Simulation summary

Formula & System & Theory & Remark & Result \\
\hline
gas-phase reaction Si(OCH3)3(CH2CH2CH3) + Si(OH)(OSiH3)3 → Si(OCH3)2(CH2CH2CH3)(OSi(OSiH3)3) + CH3OH & second reactant: a molecular model of a lone silanol; surface modeled: silica & PBE0-D3(BJ)//ωB97X-D3(BJ) & not checked against measurements & reaction enthalpy at 298 K -39.6 kJ/mol \\
amorphous phase of In-Ga-Zn-O with 1:3:6 cation stoichiometry & O atom (bonded to 1 In, 1 Ga and 1 Zn; to 1 In, 1 Ga and 2 Zn without the defect; 3.60 Å from the defect) at an O vacancy (charge +2; the missing O was bonded to 1 Ga and 3 Zn; nearest metals Zn at 2.2 Å, Ga at 2.5 Å, Zn at 2.6 Å, Zn at 2.7 Å and Zn at 3.4 Å) & r2SCAN & such values missed their lab check; a learned potential made the glass & quadrupole coupling C_Q of ¹⁷O 4.59 MHz; field-gradient asymmetry η 0.73 \\
a-SiOₓ (x = 1.5, Si$_{44}$O$_{66}$ model) & reaction Si-O + HF → Si-F + H-O of one molecule with one Si-O bond, lowest among the bonds of this kind examined & rev-vdW-DF2 on r²SCAN+rVV10 geometries & the same calculation in r2SCAN+rVV10 missed its lab check on reaction energies; the glass is a bond-switching model & reaction energy (from the free gas and the empty glass, negative if favourable) -0.55 eV \\
amorphous phase of In-Ga-Zn-O with 10:1:1 cation stoichiometry & O atom (bonded to 4 In; 3.93 Å from the defect) at interstitial H (charge +1; as a hydroxyl; nearest metals In at 2.5 Å, In at 2.7 Å, Ga at 2.7 Å, In at 2.8 Å and In at 2.9 Å) & r2SCAN & such values missed their lab check; a learned potential made the glass; includes a lasting rearrangement of the glass & quadrupole coupling C_Q of ¹⁷O 1.64 MHz; field-gradient asymmetry η 0.86 \\
a-InGaZnO$_{4}$ model prepared by cooling at 3 K/ps & Zn atom (bonded to 5 O at 1.91 to 2.41 Å), undefected host, quenched structure no. 8 & LAK on r²SCAN geometries & such values missed their lab check; a learned potential made the glass & quadrupole coupling C_Q of ⁶⁷Zn 26.3 MHz \\
isolated system of one neutral tellurium atom and one neutral lanthanum atom & lowest-lying state found, central collision (b = 0), energy in the centre-of-mass frame & scalar-relativistic CCSD(T) & not checked against measurements; less sure, as one determinant describes the pair poorly & distance of closest approach (at 10 eV) 1.910 Å; distance of closest approach (at 30 eV) 1.665 Å \\
OH-terminated α-cristobalite SiO$_{2}$(101) with 4.9 single Si-OH groups per nm² & band of the antisymmetric C-H stretch of CH3 bonded to N (the highest in wavenumber of 3 such; one mode per cell) at the reacting site after the step O-H* + Hf(NEtMe)4 → O-Hf(NEtMe)3* + HNEtMe, computational cell 1.6 nm² in area & r²SCAN+rVV10 & not checked against measurements; the product may have lower forms & infrared intensity (per cell, field normal to the surface) 4.2 km/mol \\
AlI$_{2}$ adsorbed on the Mo(111) surface & - & rev-vdW-DF2 & - & shortest bond from adsorbate Al to surface Mo 2.65 Å; shortest bond from adsorbate I to surface Mo 2.76 Å; longest Al-I bond length within the adsorbate 2.88 Å \\
zinc-blende ZnSe & Si$_\text{Se}$, Δμ$_{i}$ = 0 for all elements, relative to the elemental phases & HSE06 & not checked against measurements & formation energy with Fermi level in mid gap 4.55 eV; most stable charge with Fermi level in mid gap 0.00 e; formation energy with Fermi level at valence band top (charge +4) 2.76 eV; formation energy with Fermi level at valence band top (charge +2) 3.44 eV; formation energy with Fermi level at valence band top (charge 0) 4.55 eV; formation energy with Fermi level at valence band top (charge -1) 5.84 eV \\
gas-phase reaction BiEtCl2 → BiCl2 + Et & - & ωB97M(2)//PBE0-D3(BJ) & not checked against measurements & bond dissociation enthalpy at 298 K 207.0 kJ/mol \\
gas-phase dissociative electron attachment e⁻ + NMe2Pr → CH2NMe2⁻ + C2H5 & parent molecule: N,N-dimethylpropylamine & r²SCAN-D4//ωB97X-D3(BJ) & not checked against measurements & thermochemical threshold energy at 0 K 3.38 eV \\
phenol adsorbed on Ru(0001), with a full layer of H in fcc hollows & molecular adsorption, coverage 0.99 nm⁻² & r²SCAN+rVV10 & - & deformation energy of the surface 0.00 eV; deformation energy of the adsorbate 0.00 eV; interaction energy of the deformed adsorbate and surface -0.70 eV; nonlocal dispersion term of the adsorption energy -0.49 eV \\
gaseous GeF3 & name: trifluorogermyl radical & ωB97X-D3(BJ) & - & harmonic wavenumber (mode 1 of 6 in ascending order) 211 cm-1; harmonic wavenumber (mode 2 of 6 in ascending order) 214 cm-1; harmonic wavenumber (mode 3 of 6 in ascending order) 267 cm-1; harmonic wavenumber (mode 4 of 6 in ascending order) 703 cm-1; harmonic wavenumber (mode 5 of 6 in ascending order) 729 cm-1; harmonic wavenumber (mode 6 of 6 in ascending order) 729 cm-1 \\
Si•(O₂Si) dangling bond near the Si(111)/SiO$_{2}$ boundary & 1.4 Å into the amorphous SiO2 from interface 1, total charge 0, reaction: Si• + H2 → Si-H + H & LC-ωPBE & one path at one site in one model; the released atom ends up bonded, not free; an end point may not be fully relaxed; more than one step, with one saddle converged; the same calculation in HSE06 missed its lab check & energy of the transition state relative to the neutral dangling bond alone and H2 in the gas 0.89 eV \\
gas-phase ion-pair formation e⁻ + GaCl(NMe3) → Ga(NMe3)⁺ + Cl⁻ + e⁻ & - & CCSD(T)//ωB97X-D3(BJ) & not checked against measurements & thermochemical threshold energy at 0 K 5.98 eV \\
the gas-phase dissociative ionization e⁻ + RhCp(py) → Rh(py) + Cp⁺ + 2 e⁻ & py: pyridine & B2GP-PLYP-D3(BJ)//ωB97X-D3(BJ) & not checked against measurements & thermochemical threshold energy at 0 K 12.37 eV \\
H-terminated Si(100)-(2×1) (one H per dimer atom) & etch step (*Si)SiBr3 → *SiBr + SiBr2(g) (SiBr2 leaving; once the site has reacted with 2 HBr), simulation box with 1.18 nm² in-plane area & transition-state theory on HSE06-D3(BJ)//r²SCAN+rVV10 & r2SCAN+rVV10 missed its lab check on barriers; the products lie above the transition state; the saddle may be that of another motion & log10 of the rate constant of crossing the barrier in s⁻¹ (25 °C) -11.1; log10 of the rate constant of crossing the barrier in s⁻¹ (250 °C) -0.7; log10 of the rate constant of crossing the barrier in s⁻¹ (600 °C) 4.9 \\
HNMe2 adsorbed on bare Si0.5Ge0.5(100), with buckled dimers (p(2×2)) & molecular adsorption, coverage 0.82 nm⁻² & RPBE-D3//r²SCAN+rVV10 & the same calculation in r2SCAN+rVV10 missed its lab check; one random arrangement of the alloy & adsorption energy (negative if bound) -1.54 eV \\
AlBr$_{2}$Cl* -> AlBrCl* + Br* on γ-TiAl(110) with Al termination & - & r²SCAN+rVV10//rev-vdW-DF2 & the same calculation in rev-vdW-DF2 missed its lab check; the slab's lower magnetic state isn't used & activation barrier from the adsorbed reactant 0.15 eV; energy of the transition state relative to the gas-phase reactant -2.06 eV \\
polar orthorhombic (Pca21) HfO$_{2}$ with Nb on 3.12% of the cation sites and N on 1.56% of the anion sites & zero pressure, one Hf$_{31}$NbO$_{63}$N SQS & r2SCAN & not checked against measurements & calculated band gap (counting any defect levels) 3.65 eV \\
bare tungsten(110) & reaction AlMe3 → AlMe2* + Me* (AlMe3 = trimethylaluminium) at a full inhibitor layer of aniline (bound by aniline → C6H6N* + ½ H2; 2.0 per nm²), 1.48 nm² of surface per supercell & rev-vdW-DF2//r²SCAN+rVV10 & not checked against measurements & reaction energy (from the separated reactants to the adsorbed products) -1.47 eV \\
a C dangling bond (backed by three Si) near the interface of Al2O3 on 4H-SiC(0001) & 1.0 Å into the 4H-SiC from interface 2, the C face, (000-1), of 4H-SiC against Al2O3, total charge +1, reaction: among the atoms of C-H + H on an anion, a step that breaks C-H, O-Al and O-H and forms C-H, O-H and Al-O & HISS & one path at one site in one model; not checked against measurements & reaction energy (final less initial state) 0.52 eV \\
amorphous phase of In-Ga-Zn-O with 3:1:2 cation stoichiometry & O atom (bonded to 2 In and 1 Zn; to 2 In and 2 Zn without the defect; 3.11 Å from the defect) at an O vacancy (charge 0; the missing O was bonded to 2 In and 1 Ga; nearest metals In at 1.5 Å, In at 1.6 Å, Ga at 2.9 Å, Ga at 3.1 Å and In at 3.4 Å) & HSE06 on r²SCAN geometries & such values missed their lab check; a learned potential made the glass; it may ionize in a larger cell; includes a lasting rearrangement of the glass & quadrupole coupling C_Q of ¹⁷O 4.91 MHz \\
OH-covered m-HfO$_{2}$(001) with 7.6 nm⁻² bridge-bonded OH, after one-for-one Br-for-OH exchange of 0.9 OH nm⁻² & reaction OH(surface) + HBr(g) → Br(surface) + H2O(g), periodic surface cell, 1.05 nm² in area & HSE06//r²SCAN+rVV10 & not checked against measurements & mean reaction energy (from zero up to this coverage) -0.07 eV \\
gaseous ZrCl2I & name: dichloroiodozirconium & ωB97M-V//ωB97X-D3(BJ) & - & vertical ionization energy 7.92 eV \\
a free-standing (011) film of 8 cation layers cut from polar orthorhombic (Pca21) Hf0.5Zr0.5O2 & polar axis c, Hf and Zr in alternate planes, at +3% biaxial strain, bare, faces named by its polarization as cut & r²SCAN+rVV10 & not checked against measurements & in-plane stress along the cell's 5.41 Å edge (of the equally strained bulk crystal, positive if tensile) 10.19 GPa; in-plane stress perpendicular to the cell's 5.41 Å edge (of the equally strained bulk crystal, positive if tensile) 9.14 GPa; in-plane shear stress magnitude along the cell's 5.41 Å edge (of the equally strained bulk crystal) 0.06 GPa \\
S-atom loss on electron ionization of gaseous IrS$_{2}$ (products: IrS⁺ + S + 2 e⁻) & - & CCSD(T)//ωB97X-D3(BJ) & not checked against measurements; a large triples correction & thermochemical threshold energy at 0 K 12.92 eV \\
gas-phase ion-pair formation e⁻ + SeCl(OEt) → SeCl⁻ + OEt⁺ (rearranged) + e⁻ & - & PBE0-D3(BJ)//ωB97X-D3(BJ) & not checked against measurements & thermochemical threshold energy at 0 K 6.26 eV \\
gaseous SnMe2Et & name: ethyldimethyltin & ωB97M-V without VV10//ωB97X-D3(BJ) & - & dipole moment 0.33 D \\
the fcc Al(111) / 3.2 O atoms per nm² / fcc Al(111) junction & listed from the bottom up, close-packed rows parallel, the two leads aligned & PBEsol & the same calculation in r2SCAN missed its lab check; an idealized interface & work of separation (at the weakest cut) 1.57 J/m² \\
cadmoselite (cadmium selenide) & Zn$_\text{i}$ & DD-RSH-CAM & - & distance from the Zn atom to its nearest neighbour, Cd (charge 0) 2.84 Å \\
gas-phase reaction Y(iPr-fmd)3 → Y(iPr-fmd)2 + iPr-fmd & iPr-fmd: N,N'-diisopropylformamidinato & a collision-limit estimate on ωB97M-V//PBE0-D3(BJ) & not checked against measurements; the functionals disagree widely & log10 of an upper bound on the high-pressure rate constant in s⁻¹ (200 °C) -34.7; log10 of an upper bound on the high-pressure rate constant in s⁻¹ (300 °C) -24.5; log10 of an upper bound on the high-pressure rate constant in s⁻¹ (400 °C) -17.4 \\